Simulation summary

1. wet-etch step in which aqueous OH⁻ breaks the Si-Ge bond of the SiGe cluster model SiF₃-Ge(SiH₃)₃, 3 added explicit waters, c(etchant) = 1 mol/L, along the associative path: ωB97M-V/SMD//B3LYP-D4 (remark: this method missed its lab check; rough, as its top isn't a saddle; ωB97M-V's barriers for Ge and SiGe are far above those from measured etch rates) gas-phase electronic part of the Gibbs energy barrier at 25 °C -47.6 kJ/mol, continuum solvation part of the Gibbs energy barrier at 25 °C 19.8 kJ/mol, zero-point part of the Gibbs energy barrier at 25 °C 6.4 kJ/mol, thermal enthalpy part of the Gibbs energy barrier at 25 °C -0.1 kJ/mol, entropic (-TΔS) part of the Gibbs energy barrier at 25 °C 55.0 kJ/mol
2. cleavage of the Si–O bond in the Ti silicate model cluster Si(OH)₃-OTi(OH)₃ by aqueous HF in the presence of H₃O⁺, 3 additional explicit water molecules, 1 M preassociated etchant, associative pathway: ωB97M-V/SMD//B3LYP-D4 (remark: this method missed its lab check; the metal has fewer neighbors than in many solids, so may react far more easily than its film; the metal may hold too few waters; forms with a further bridge, which can be much lower, were left out) gas-phase electronic part of the Gibbs energy barrier at 25 °C -9.4 kJ/mol, continuum solvation part of the Gibbs energy barrier at 25 °C 35.6 kJ/mol, zero-point part of the Gibbs energy barrier at 25 °C 0.7 kJ/mol, thermal enthalpy part of the Gibbs energy barrier at 25 °C -2.3 kJ/mol, entropic (-TΔS) part of the Gibbs energy barrier at 25 °C 5.2 kJ/mol
3. aqueous cleavage of the Si-O bond of Si(OH)3-OC2H5 (a cluster model of deposited SiO2) by water (helped by H3PO4), 3 added explicit waters, c(etchant) = 1 mol/L, along the associative path: ωB97M-V/SMD//B3LYP-D4 (remark: this method missed its lab check) gas-phase electronic part of the Gibbs energy barrier at 25 °C -51.8 kJ/mol, continuum solvation part of the Gibbs energy barrier at 25 °C 46.5 kJ/mol, zero-point part of the Gibbs energy barrier at 25 °C 8.0 kJ/mol, thermal enthalpy part of the Gibbs energy barrier at 25 °C -5.8 kJ/mol, entropic (-TΔS) part of the Gibbs energy barrier at 25 °C 69.3 kJ/mol
4. aqueous oxidation of the Si-C bond in Si(OH)₂F-CH₂SiH₃, a cluster model of SiC or SiCO, by H₂O₂ with F⁻, multi-step oxidation pathway, 3 extra explicit waters, 1 mol L⁻¹ pre-associated etchant: ωB97M-V/SMD//B3LYP-D4 (remark: this method missed its lab check; probably too high, as this functional overestimates saddles with a long O-O bond) gas-phase electronic part of the Gibbs energy barrier at 25 °C 39.5 kJ/mol, continuum solvation part of the Gibbs energy barrier at 25 °C 50.4 kJ/mol, zero-point part of the Gibbs energy barrier at 25 °C -2.8 kJ/mol, thermal enthalpy part of the Gibbs energy barrier at 25 °C -0.5 kJ/mol, entropic (-TΔS) part of the Gibbs energy barrier at 25 °C 54.9 kJ/mol
5. Si-Si bond-breaking attack of HF₂⁻(aq) on the SiH₂(SiH₃)-SiH₃ cluster model of silicon, etchant at 1 mol/L, no additional explicit waters, associative path: ωB97M-V/SMD//B3LYP-D4 (remark: this method missed its lab check; with so few waters the barrier may be far off) gas-phase electronic part of the Gibbs energy barrier at 25 °C -69.7 kJ/mol, continuum solvation part of the Gibbs energy barrier at 25 °C 105.1 kJ/mol, zero-point part of the Gibbs energy barrier at 25 °C 4.5 kJ/mol, thermal enthalpy part of the Gibbs energy barrier at 25 °C 3.6 kJ/mol, entropic (-TΔS) part of the Gibbs energy barrier at 25 °C 30.1 kJ/mol
6. aqueous-phase Zr–O bond scission by HF + H₃O⁺ in the ZrO₂ model cluster ZrF₃-OZr(OH)₃, 3 additional explicit water molecules, 1 M preassociated etchant, incoming ligand binds to the metal first: ωB97M-V/SMD//B3LYP-D4 (remark: this method missed its lab check; the metal has fewer neighbors than in many solids, so may react far more easily than its film; the metal may hold too few waters; ωB97M-V's barriers on metals are below measured ones; forms with a further bridge, which can be much lower, were left out) gas-phase electronic part of the Gibbs energy barrier at 25 °C 103.1 kJ/mol, continuum solvation part of the Gibbs energy barrier at 25 °C -60.7 kJ/mol, zero-point part of the Gibbs energy barrier at 25 °C -3.1 kJ/mol, thermal enthalpy part of the Gibbs energy barrier at 25 °C -0.2 kJ/mol, entropic (-TΔS) part of the Gibbs energy barrier at 25 °C 1.6 kJ/mol
7. the aqueous cleavage of the Ti-O bond of Ti(OH)3-OTi(OH)3 (a cluster model of TiO2) by NH3, 3 further explicit waters, etchant at 1 mol/L, a path on which the metal first binds the new group: ωB97M-V/SMD//B3LYP-D4 (remark: this method missed its lab check; B3LYP-D4 and ωB97M-V disagree, so the saddle may be misplaced; the metal has fewer neighbors than in many solids, so may react far more easily than its film; the metal may hold too few waters; ωB97M-V's barriers on metals are below measured ones; forms with a further bridge, which can be much lower, were left out) gas-phase electronic part of the Gibbs energy barrier at 25 °C 33.2 kJ/mol, continuum solvation part of the Gibbs energy barrier at 25 °C -0.9 kJ/mol, zero-point part of the Gibbs energy barrier at 25 °C 2.0 kJ/mol, thermal enthalpy part of the Gibbs energy barrier at 25 °C -2.7 kJ/mol, entropic (-TΔS) part of the Gibbs energy barrier at 25 °C 9.1 kJ/mol
8. Si-Si back-bond oxidation of corner SiH-Si on an H-saturated Si10 cluster mimicking a (111) silicon face, by ClO⁻ anions in water, 3 extra explicit H2O, [etchant] = 1 M, multistep oxidation pathway: ωB97M-V/SMD//B3LYP-D4 (remark: this method missed its lab check; only the oxidant's O transfer was searched, and its Cl transfer may be much faster) gas-phase electronic part of the Gibbs energy barrier at 25 °C -78.8 kJ/mol, continuum solvation part of the Gibbs energy barrier at 25 °C 75.2 kJ/mol, zero-point part of the Gibbs energy barrier at 25 °C 8.3 kJ/mol, thermal enthalpy part of the Gibbs energy barrier at 25 °C -0.2 kJ/mol, entropic (-TΔS) part of the Gibbs energy barrier at 25 °C 56.6 kJ/mol
9. the aqueous oxidation of the Si-H bond of Si(SiH3)(SnH3)(OH)-H (a cluster model of SiGeSn) by peracetic acid, 3 further explicit waters, etchant at 1 mol/L, multistep oxidation: ωB97M-V/SMD//B3LYP-D4 (remark: this method missed its lab check) gas-phase electronic part of the Gibbs energy barrier at 25 °C 60.1 kJ/mol, zero-point part of the Gibbs energy barrier at 25 °C -1.5 kJ/mol, thermal enthalpy part of the Gibbs energy barrier at 25 °C 1.2 kJ/mol, entropic (-TΔS) part of the Gibbs energy barrier at 25 °C 51.9 kJ/mol
10. splitting of Si(OH)₃–CH₃ (a cluster mimicking low-k organosilica) at the Si–C bond by F⁻ in water, microsolvated with 1 extra H2O, 1 mol·L⁻¹ etchant, associative (via adduct): ωB97M-V/SMD//B3LYP-D4 (remark: this method missed its lab check; B3LYP-D4 and ωB97M-V disagree, so the saddle may be misplaced; with so few waters the barrier may be far off) gas-phase electronic part of the Gibbs energy barrier at 25 °C 100.2 kJ/mol, continuum solvation part of the Gibbs energy barrier at 25 °C 37.0 kJ/mol, zero-point part of the Gibbs energy barrier at 25 °C -6.1 kJ/mol, thermal enthalpy part of the Gibbs energy barrier at 25 °C -1.9 kJ/mol, entropic (-TΔS) part of the Gibbs energy barrier at 25 °C 5.6 kJ/mol
11. water-induced Ge–O bond scission in the SiGe-oxide model cluster Ge(OH)₃-OSiH₃ in aqueous media, microsolvated by 4 additional waters, in pure water, associative channel: ωB97M-V/SMD//B3LYP-D4 (remark: this method missed its lab check) gas-phase electronic part of the Gibbs energy barrier at 25 °C -39.0 kJ/mol, continuum solvation part of the Gibbs energy barrier at 25 °C 11.9 kJ/mol, zero-point part of the Gibbs energy barrier at 25 °C 17.5 kJ/mol, thermal enthalpy part of the Gibbs energy barrier at 25 °C -8.5 kJ/mol, entropic (-TΔS) part of the Gibbs energy barrier at 25 °C 71.0 kJ/mol
12. Si-Ge bond oxidation in an aqueous medium with H₂O₂ as the oxidizing agent (SiGe represented by a Si(OH)F₂-GeH₃ cluster), 3 extra explicit H2O, [etchant] = 1 M, multistep oxidation pathway: ωB97M-V/SMD//B3LYP-D4 (remark: this method missed its lab check; ωB97M-V's barriers for Ge and SiGe are far above those from measured etch rates) gas-phase electronic part of the Gibbs energy barrier at 25 °C -6.6 kJ/mol, continuum solvation part of the Gibbs energy barrier at 25 °C 15.9 kJ/mol, zero-point part of the Gibbs energy barrier at 25 °C 3.6 kJ/mol, thermal enthalpy part of the Gibbs energy barrier at 25 °C -3.3 kJ/mol, entropic (-TΔS) part of the Gibbs energy barrier at 25 °C 60.0 kJ/mol
13. the aqueous cleavage of the Si-O bond of Si(OH)F2-OH by H2F3⁻, 3 further explicit waters, etchant at 1 mol/L, associative path: ωB97M-V/SMD//B3LYP-D4 (remark: this method missed its lab check) gas-phase electronic part of the Gibbs energy barrier at 25 °C -85.1 kJ/mol, continuum solvation part of the Gibbs energy barrier at 25 °C 51.1 kJ/mol, zero-point part of the Gibbs energy barrier at 25 °C 7.1 kJ/mol, thermal enthalpy part of the Gibbs energy barrier at 25 °C -2.2 kJ/mol, entropic (-TΔS) part of the Gibbs energy barrier at 25 °C 56.6 kJ/mol